{"compound": "Pca2₁ HfO₂", "system": "pinned to the (001) surface mesh of the polar phase at +1% biaxial strain, own lowest-energy film orientation", "method": "LDA", "remark": "not checked against measurements", "shortest lattice parameter of the pseudocubic cell [Å]": 4.947, "middle pseudocubic lattice parameter [Å]": 5.027, "longest edge of the pseudocubic cell [Å]": 5.234}
{"compound": "gas-phase dissociative electron attachment e⁻ + NiCl2(NMe3) → NiCl2⁻ + NMe3", "method": "B2GP-PLYP-D3(BJ)//ωB97X-D3(BJ)", "remark": "not checked against measurements", "thermochemical threshold Eth(0 K) [eV]": -1.95}
{"compound": "gas-phase dissociative ionization e⁻ + BCl2(Me-amd) → BCl2 + Me-amd⁺ (rearranged) + 2 e⁻", "system": "Me-amd: N,N'-dimethylacetamidinato", "method": "r2SCAN-D4//ωB97X-D3(BJ)", "remark": "not checked against measurements", "thermochemical threshold Eth(0 K) [eV]": 13.19}
{"compound": "reduced-density amorphous InGaZnO₄ (ρ = 5.24 g cm⁻³)", "system": "Ga atom (bonded to 5 O at 1.85 to 2.05 Å), pristine, quenched model 1", "method": "r2SCAN", "remark": "such values missed their lab check; a learned potential made the glass; the sign means little, as η is near 1", "⁷¹Ga quadrupolar coupling constant C_Q [MHz]": 8.4, "quadrupole asymmetry parameter η": 0.98}
{"compound": "the gas-phase reaction PbEt2 → PbHEt + C2H4", "method": "CCSD(T)//PBE0-D3(BJ)", "remark": "not checked against measurements; the saddle lies below the separated products", "ΔH‡ (298 K), one step [kJ/mol]": 96.6}
{"compound": "gaseous Sn(NMe2)", "system": "name: (dimethylamido)tin", "method": "ωB97M-V//ωB97X-D3(BJ)", "Sn 5p contribution to the orbital occupied by the extra electron at the optimized anion geometry [%]": 89, "N 2p contribution to the orbital occupied by the extra electron at the optimized anion geometry [%]": 7, "r_rms of the extra electron's orbital in the relaxed anion [Å]": 2.3}
{"compound": "AlNi₃", "space_group": "No. 221", "system": "interstitial C, CH₄/H₂ atmosphere at 1 bar per gas, in the absence of compound formation", "method": "PBEsol on rescaled r2SCAN geometries", "remark": "not checked against measurements; run without spin, though r2SCAN would give the crystal moments; beyond the dilute limit, so only a formal value", "log10 of the carbon solubility (atoms per host atom) at 100 °C": -0.2, "log10 of the carbon solubility (atoms per host atom) at 400 °C": 1.8, "log10 of the carbon solubility (atoms per host atom) at 800 °C": 3.0}
{"compound": "contact between two (110) faces of MoSi₂ in the C11b structure separated by 7.1 carbon atoms per square nanometre", "system": "stacking from bottom to top, close-packed rows parallel", "method": "RPBE", "remark": "the same calculation in r2SCAN missed its lab check; an idealized interface; a lower structure may exist", "W_sep (weakest cleavage plane) [J m⁻²]": 2.64}
{"compound": "amorphous multicomponent oxide with In, Ga and Zn cations in a mole ratio of 3:1:2", "system": "O atom (bonded to 3 In and 1 Zn; 3.82 Å from the defect) at an O vacancy holding one H (charge +1; as H on metal; the missing O was bonded to 3 In and 1 Zn; nearest metals Zn at 1.8 Å, In at 2.1 Å, In at 2.5 Å, In at 2.6 Å and Zn at 3.6 Å)", "method": "HSE06 on r2SCAN geometries", "remark": "such values missed their lab check; a learned potential made the glass", "¹⁷O quadrupole coupling C_Q (eQV_zz/h) [MHz]": 1.72}
{"compound": "an extra N atom in amorphous W2N", "system": "in one cell, at the most stable site, with nearby atoms W 2.09, W 2.09, W 2.09, W 2.14, W 2.19 Å away, without zero-point energy", "method": "r2SCAN", "remark": "not checked against measurements; the glass itself settled at a site, which makes this unsure; a learned potential made the glass", "dissolution energy per atom from gaseous N₂ at the most stable site [eV]": -1.37}
{"compound": "Rh", "space_group": "Fm-3m", "system": "in tension along [100], other stresses relaxed", "method": "r2SCAN", "remark": "run without spin, though a magnetic state lies lower at the highest stress; past the first instability in r2SCAN", "d_min(Rh–Rh) at peak stress (neighbor pairs of the unstrained lattice) [Å]": 2.52, "largest separation of initially neighboring rhodium atoms at the highest stress reached [Å]": 3.05}
{"compound": "bare (100) face of TiN", "system": "Al atom (bonded to O and 2 C, and to N of the surface) of intact adsorbed AlMe2(OiPr), adsorption density 0.86 nm⁻²", "method": "PBEsol ΔSCF on r2SCAN+rVV10 geometries", "remark": "not checked against measurements; the hole is probably overscreened in this small cell", "core-level Al 2p3/2 binding-energy shift (relative to Al bonded to O and 2 C in gaseous AlMe2(OiPr), after adding the adsorbate-free surface's work function) [eV]": -2.83}